Simulation summary

compound	space group	case	method	remark	result	experiment
OH-terminated α-cristobalite SiO2(101), 4.9 single SiOH/nm²	-	reaction O-H* + SiMe3Cl + pyridine → O-SiMe3* + pyridine·HCl (first ligand exchange), 1.63 nm² cell	RPBE//r2SCAN+rVV10	not checked against measurements	co-adsorption energy of both molecules before reaction (negative if bound) -0.14 eV; reaction energy (from the separated reactants to the separated products) -0.22 eV; reaction energy (from the separated reactants to the separated products, at the best site found) -0.19 eV; reaction energy (from the separated reactants to the adsorbed products, before desorption) 0.35 eV; desorption energy of the gaseous product -0.57 eV	-
amorphous phase of In-Ga-Zn-O with 1:1:4 cation stoichiometry	-	Ga atom (bonded to 4 O; 3.67 Å from the defect) at an O vacancy (charge +2; the missing O was bonded to 2 In and 2 Zn; nearest metals Zn at 2.4 Å, In at 2.4 Å, In at 2.4 Å, Zn at 2.9 Å and Zn at 3.4 Å)	HSE06 on r2SCAN geometries	such values missed their lab check; a learned potential made the glass	quadrupole coupling C_Q of ⁷¹Ga 15.4 MHz	-
wurtzite cadmium sulfide	-	chromium at the cadmium position (Cr_{Cd})	DFT-HSE06	less sure for a partly filled d or f shell; this method missed its lab check	transition level above valence band (+1/0) 0.83 eV; transition level below conduction band (+1/0) 1.40 eV	CdS (P63mc): defect level above the valence band = 1.47 eV (for Cr, donor (0/+), substitutional on cation site)
monoclinic yttrium aluminum silicide (Y2Al3Si2)	C2/m	r2SCAN structure, axes b < c < a	LAK + Boltzmann transport with a constant relaxation time	the same calculation in r2SCAN missed its lab check on Hall coefficients for a constant mean free path	ordinary weak-field Hall coefficient at 295 K (negative if electron-like) (averaged over directions) 4.99 ×10⁻¹⁰ m³/C	-
CH2OH(ads) → CHOH(ads) + H(ads) on Al-terminated θ-phase CuAl2(001)	-	-	harmonic transition-state theory on r2SCAN+rVV10//rev-vdW-DF2	the same calculation in rev-vdW-DF2 missed its lab check on barriers	log10 of the forward rate constant in s⁻¹ (200 °C) -1.2; log10 of the forward rate constant in s⁻¹ (300 °C) 1.2; log10 of the forward rate constant in s⁻¹ (400 °C) 3.0; log10 of the backward rate constant in s⁻¹ (300 °C, per site at unit coverages) 0.0	-
underdense amorphous InGaZnO4 of density 5.53 g/cm³	-	In atom (bonded to 5 O; to 6 O without the defect; 3.69 Å from the defect) at interstitial H (charge -1; as H on metal; nearest metals Zn at 1.7 Å, Ga at 1.8 Å, Zn at 2.2 Å, Ga at 2.9 Å and Ga at 3.1 Å)	HSE06 on r2SCAN geometries	such values missed their lab check, which had only other elements; a learned potential made the glass; usually not the lowest form at this charge	quadrupole coupling C_Q of ¹¹⁵In -176 MHz	-
bare Mo(110)	-	reaction Mo(MeCp)(CO)2(NO) → O* + C8H7MoNO2* (Mo(MeCp)(CO)2(NO) = dicarbonyl(methylcyclopentadienyl)(nitrosyl)molybdenum) at a full inhibitor layer of acetylacetone (enol) (bound by Hacac → C5H7O2* + ½ H2; 3.3 per nm²), less one molecule per cell,, 1.54 nm² cell, gas at 10 Pa	transition-state theory on rev-vdW-DF2//r2SCAN+rVV10	not checked against measurements; a spectator ligand has slipped on or left its metal; from a constrained structure, not a true saddle; with estimated vibrations	log10 of the net rate per site in s⁻¹, ignoring competing reactions (150 °C) 2.9; log10 of the net rate per site in s⁻¹, ignoring competing reactions (250 °C) 1.5; log10 of the net rate per site in s⁻¹, ignoring competing reactions (350 °C) 0.6	-
monoclinic zirconia	-	germanium at the zirconium position (Ge_{Zr}), charge -1, spin 1/2, about C1 symmetry, nucleus: Ge with 3 O at 1.84 to 1.87 Å, part of the defect and with the most spin	PBEsol on HSE06 geometries	this charge is never the stable one	quadrupole coupling eQVzz/h of ⁷³Ge 24.1 MHz; net spin on the atom (in its Voronoi cell) 0.427 electrons	-
Si(110), with one H on each top Si atom	-	reaction GeH4 → GeH3* + H* (opening one of the surface's Si-Si bonds), 1.25 nm² cell	r2SCAN+rVV10	-	Ge-Si distance at the transition state (a bond that the reaction forms) 2.54 Å; H-Si distance at the transition state (a bond that the reaction forms) 1.79 Å; Ge-H distance at the transition state (a bond that the reaction breaks) 2.02 Å; Si-Si distance at the transition state (a bond that the reaction breaks) 2.49 Å; lower bound on the transition state's imaginary frequency 603 cm-1	-
[Mn(NH3)(H2O)6]²⁺ in aqueous solution	-	pentagonal bipyramidal, sextet	B3LYP-D4/C-PCM with no outer waters	-	O-H bond length of the most positive H 0.971 Å; zero-point energy 475.9 kJ/mol; coordination number of Mn 7	-
cubic Ta (tantalum)	Im-3m	Al in solid solution	PBEsol on r2SCAN geometries	the same calculation in r2SCAN missed its lab check on differences between solutes	equilibrium activation energy of diffusion by vacancies, from its most stable site 3.76 eV	-
amorphous phase of In-Ga-Zn-O with 4:1:1 cation stoichiometry	-	O atom (bonded to 3 In and 1 Ga; 2.65 Å from the defect) at an O vacancy holding one H (charge -1; as H on metal; the missing O was bonded to 3 In and 1 Zn; nearest metals Ga at 1.7 Å, In at 1.7 Å, In at 2.5 Å, In at 2.9 Å and Zn at 3.2 Å)	DFT-r2SCAN	not checked against measurements; a learned potential made the glass; metals trap two of the electrons, and in HSE06 such forms are almost never as stable as charge +1; without the cell's charged background, about 0.2 eV higher per unit of positive charge; with the core hole its sign may differ	initial-state O 1s binding-energy shift (relative to its element's mean in the defect-free film) 0.10 eV; initial-state O 1s binding-energy shift (relative to the same atom without the defect) -0.08 eV	-
beta-gallium oxide	C2/m	gallium interstitial (Ga_{i}), charge +3, on the Ga site with 6 O at 1.94 to 2.08 Å, atom: Ga with 4 O at 1.78 to 1.99 Å, part of the defect	DFT-r2SCAN	-	Bader charge of Ga (ground state) 1.85 e	-
wurtzite AlN with Zn on 8.33% of the cation sites and Si on 8.33% of the cation sites	-	(0001) film at +3% biaxial strain, one quasi-random Al40Zn4Si4N48 cell	DFT-r2SCAN	not checked against measurements	longitudinal sound speed along c at open circuit 10.00 km/s	-
bare TiN(100)	-	reaction C5H13O2Si* + H2 → C5H14O2Si + H* at a full inhibitor layer of trimethoxy(propyl)silane (bound by Si(nPr)(OMe)3 → SiC5H13O2* + CH3O*; 1.7 per nm²), 1.78 nm² cell, gas at 10 Pa	transition-state theory on rev-vdW-DF2//r2SCAN+rVV10	r2SCAN+rVV10 missed its lab check on layers' densities and losses; a higher saddle may lie on the way	log10 of the reaction probability per collision (250 °C) -16.1	-
(110)-oriented twin boundary within monoclinic HfO2	-	-	DFT-PBEsol	not checked against measurements; a lower structure may exist	grain boundary energy 0.550 J/m²	-
the reaction TaCp(CO)3* → TaCp(CO)2* + CO* on Al-terminated Al3Ta(110)	-	-	rev-vdW-DF2	-	Ta-C distance in the transition state (breaking bond) 2.27 Å; magnitude of the transition state's imaginary frequency (rigid slab) 118 cm-1; net Bader charge on the adsorbate in the transition state -1.81 e; zero-point correction to the forward barrier -0.03 eV	-
gaseous MoCl4(PMe3)	-	name: tetrachloro(trimethylphosphine)molybdenum	B2GP-PLYP-D3(BJ)//ωB97X-D3(BJ)	not checked against measurements	vertical ionization energy 7.90 eV; adiabatic ionization energy 7.79 eV; vertical electron affinity 1.71 eV; adiabatic electron affinity 2.56 eV; anion vertical detachment energy 3.10 eV	-
an isolated pair of neutral P and Lu atoms	-	lowest electronic state found	scalar-relativistic r2SCAN	-	highest occupied orbital energy (2 Å apart) -4.76 eV; highest occupied orbital energy (2.2 Å apart) -4.54 eV	-
adsorbed CH on the (0001) surface of cobalt	-	0.85 nm² cell	rev-vdW-DF2	the program warned about an electronic state	work function (9.4 per nm²) 4.22 eV; mean Bader charge per adsorbate (9.4 per nm²) -0.45 e; work function (11.8 per nm²) 3.98 eV; mean Bader charge per adsorbate (11.8 per nm²) -0.41 e	-
O vacancy near the interfaces of HfO2 over SiO2 on Si(110)	-	2.2 Å into the amorphous SiO2 from interface 2, the first interface of SiO2 with HfO2, at a site bonded to 1 Hf + 1 Si	HISS	one site in one model; the same calculation in HSE06 missed its lab check	effective correlation energy U (charge +1) 0.53 eV	-
zinc-doped HfO2, antipolar orthorhombic phase (Pbca), 9.38% of cation sites doped, 4.69% of oxygen sites vacant as compensation	-	stress-free, one quasi-random Hf29Zn3O61 cell	HSE06 on r2SCAN+rVV10 geometries	not checked against measurements	calculated band gap (counting any defect levels) 5.09 eV	-
a-InGaO (In:Ga = 1:1)	-	Ga atom (with a share of the trapped electrons; neighbours O at 1.87, 1.87 and 1.96 Å; nearest metal Ga at 2.50 Å; 1.51 Å from the defect) at an O vacancy (charge 0; the missing O was bonded to 3 Ga; nearest metals Ga at 1.5 Å, Ga at 1.7 Å, Ga at 2.5 Å, In at 3.0 Å and Ga at 3.3 Å)	LAK ΔSCF on r2SCAN geometries	not checked against measurements; a learned potential made the glass	core-level Ga 2p binding-energy shift (relative to its element's mean in the defect-free film) -0.51 eV	-
SiH3/MoSi2(112) adsorption system (tetragonal phase, Si-terminated, 16.9 Si/nm² preadsorbed)	-	1.24 nm² cell	optB88-vdW//rev-vdW-DF2	the same calculation in rev-vdW-DF2 missed its lab check on clean surfaces; the surface itself rearranges; the layer rearranges into a lower form than its reference; the layer has a lower arrangement that the search missed	formation energy (against SiH4(g) and H2(g)) -0.92 eV; change in adsorption energy from the clean surface (positive if weaker) -0.11 eV	-